Cu (space group Fm-3m), randomly placed Pd atoms on Cu sites, 5.8 per 100 lattice sites by PBEsol => typical nearest-neighbour Pd–Pd separation 3.26 Å, typical shortest Pd–Cu distance for each Pd atom 2.54 Å, typical nearest-neighbour Cu–Cu separation 2.50 Å